Computed values

A C atom (in C4HF6; bonded to 2 F and C) of reacted hexafluorobutadiene (turned into C4HF6 (with H from the slab, on Ru)) on Ru(0001), with a full layer of H in fcc hollows (coverage 0.99 per nm²) was studied in RPBE ΔSCF on r2SCAN+rVV10 geometries (remark: its lab check passed, but had no case like this; other products may be lower), where its C 1s binding energy (referenced to the Fermi level, calibrated to one measured line) equals 288.06 eV.

Within r2SCAN, nitrogen substituting for oxygen in amorphous indium gallium zinc oxide (In:Ga:Zn = 1:4:1) (charge +1, as N bonded to an O, with O bonded to Ga at 2.09 Å, In at 2.51 Å, and N bonded to Ga at 1.90 Å, Zn at 1.92 Å, In at 2.15 Å) (remark: a learned potential made the glass) is found to have a d_O-N of 1.461 angstrom, an ω$_{max}$ of the defect (harmonic, host fixed) of 888 cm-1, a Bader partial charge on that oxygen of -0.84 e and a Bader partial charge on that nitrogen of -0.88 e.

Within transition-state theory on HSE06-D3(BJ)//r2SCAN+rVV10, the reaction O-[C6H15Si]* + Ru(EtCp)2 → O-Ru(EtCp)* + [C6H15Si]EtCp (Ru(EtCp)2 = bis(ethylcyclopentadienyl)ruthenium) at a full inhibitor layer of butyl(dimethylamino)dimethylsilane (bound by SiMe2(nBu)(NMe2) + H* → SiC6H15* + C2H7N; 0.7 per nm²) on model SiOCH: methylated a-SiO$_{2}$, 2.8 Si-CH$_{3}$ nm⁻², 1.4 OH nm⁻² (1.45 nm² surface unit cell, gas-phase pressure of 10 Pa) (remark: not checked against measurements; a higher saddle may lie on the way; from a constrained structure, not a true saddle; one patch of a glass that a learned potential made; the slab may have a lower form; with estimated vibrations) is found to have a log10 of the forward rate constant from the adsorbed state (s⁻¹) at 250 °C of -24.7.

Within rev-vdW-DF2, CH3CNC adsorbed on Rh(111) is found to have a minimum adsorbate–surface C–Rh distance of 1.99 angstrom, a max. C-N bond length (adsorbate) of 1.35 angstrom, an intramolecular C–C bond length of the adsorbed species of 1.49 angstrom and a length of the C–H bond in the adsorbed state of 1.10 angstrom.